Simulation summary

## monoclinic AgPtAu2Al4 in P2_1, no. 4
DFT-HSE06 results
remark: doubtful: the cell and its end members may not have kept one structure
mixing energy relative to AgAuAl2 and PtAuAl2 in the P-1 structure: -3.903 meV/atom

## triclinic AgPt3Au4Al8 in P1, no. 1
AM05 results
remark: doubtful: it includes the strain energy of another functional's geometry
mixing energy relative to AgAuAl2 and PtAuAl2 in the P-1 structure: -2.380 meV/atom